First-principles data

1. Rh2RuIrSe8 in P2/m: DFT (r2SCAN) optical absorption per unit volume of a small spherical particle in water between 400 and 700 nm 8.5 μm²/μm³, optical absorption per unit volume of a small spherical particle in water between 700 and 1350 nm 6.7 μm²/μm³
2. ZrPdZn2 in P21/m: DFT (r2SCAN) mean net atomic charge of Zr from Bader analysis 1.56 e, mean net atomic charge of Pd from Bader analysis -1.20 e, mean net atomic charge of Zn from Bader analysis -0.18 e
3. monoclinic K2La2USe6 in C2/m: r2SCAN+rVV10 electron effective mass m* 47.00 m0
4. cubic FeRhPtCu in F-43m: DFT (r2SCAN) imaginary part of the dielectric constant due to interband transitions at 0.5 eV 22, imaginary part of the dielectric constant due to interband transitions at 0.75 eV 23, imaginary part of the dielectric constant due to interband transitions at 1 eV 38, imaginary part of the dielectric constant due to interband transitions at 1.25 eV 47, imaginary part of the dielectric constant due to interband transitions at 1.5 eV 31, imaginary part of the dielectric constant due to interband transitions at 2 eV 36
5. Sc4TiTa3N8 in R-3m: DFT (r2SCAN) DOS at the Fermi level (SOC included) 0.34 per eV per atom, cohesive energy Ec including the spin-orbit interaction 6.91 eV per atom
6. orthorhombic La2InSb in Cmcm: r2SCAN+rVV10 (remark: metallic, and in good metals electrons carry most of the heat) B/G ratio 1.92, longitudinal elastic wave velocity (vl) 3.77 km s⁻¹, transverse acoustic velocity 2.09 km s⁻¹, mean acoustic wave velocity 2.32 km s⁻¹, Debye temperature 213 K, κL,min 0.42 W/m-K
7. monoclinic C5H9NO2PbS in P2_1: r2SCAN+rVV10 hole DOS mass mdh 8.9 m0, NV (300 K) 6.6e+20 cm⁻³, splitting of the top two valence bands 0.00 eV
8. trigonal RbK3(SeO4)2 in P-3m1: DFT (r2SCAN) Rb-site Vzz -7.08 ×10²¹ V/m², EFG asymmetry parameter η at the Rb site 0.00, modulus of the rubidium nuclear quadrupole coupling e²Qq/h 22.9 MHz, highest Rb NQR frequency 11.4 MHz, Se-site Vzz -1.71 ×10²¹ V/m², EFG asymmetry parameter η at the Se site 0.00
9. hexagonal NbAu2 in P6/mmm: DFT (r2SCAN) bare plasma frequency ωpl 4.69 eV, root-mean-square Fermi velocity 7.31 ×10⁵ m/s, electrical resistivity times electron MFP 17.5 ×10⁻¹⁶ Ω m², lowest plasma frequency ωp 2.97 eV, Drude plasma energy (maximum over directions) 6.95 eV, resistivity–mean free path product along the best axis 9.36 ×10⁻¹⁶ Ω m²
10. hexagonal HfZrBiP in P6_3mc: DFT (r2SCAN) imaginary part of the dielectric constant due to interband transitions at 0.5 eV 54, imaginary part of the dielectric constant due to interband transitions at 0.75 eV 44, imaginary part of the dielectric constant due to interband transitions at 1 eV 33, imaginary part of the dielectric constant due to interband transitions at 1.25 eV 27, imaginary part of the dielectric constant due to interband transitions at 1.5 eV 22, imaginary part of the dielectric constant due to interband transitions at 2 eV 17
11. FeIrGa in P-62m: DFT (r2SCAN) compression modulus 190 GPa
12. Bi2NiOsO8 in P-1: r2SCAN+U ΔEf -1.20 eV per atom